crystal, system, method, remark, result
clean Ru(0001) surface, "surface Ru atom (bonded to 9 Ru, and to N of the adsorbate; 0.1 Å above the adsorbate-free surface's top heavy atom; one of 2 alike) beside intact adsorbed SiMe2(NMe2)2, surface coverage 0.99 nm⁻²", PBEsol ΔSCF on r²SCAN+rVV10 geometries, "its lab check passed, but had no case like this", "E_B(Ru 3d5/2) (E_F = 0, calibrated to one experimental line) 279.81 eV; Ru 3d5/2 core-level shift with respect to the substrate line -0.18 eV"
clean (110)-oriented RuAl surface, "surface Ru atom (bonded to H, 6 Al and 4 Ru, and to Si of the adsorbate; 0.1 Å above the adsorbate-free surface's top heavy atom; one of 2 alike) beside reacted SiH4 (split into SiH2 (on Ru) and 2 × H (on Ru)), surface coverage 1.00 nm⁻²", PBEsol ΔSCF on r²SCAN+rVV10 geometries, "its lab check passed, but had no case like this; its calibration, in a metal, may not carry over; other products may be lower", "E_B(Ru 3d5/2) (E_F = 0, calibrated to one experimental line) 278.91 eV"